{"formula": "Y2RuNi", "sg": "P4/mmm", "case": "(110) surface, 11.9 Å film", "xc": "DFT-PBEsol", "work function Φ [eV]": 3.5}